First-principles data

formula  symmetry  method  remark  mixing energy relative to TiFeP and TiFeAs in the P-62m structure [meV per atom]
Ti3Fe3AsP2  P-62m, no. 189  HSE06  doubtful: it includes the strain energy of another functional's geometry  5.524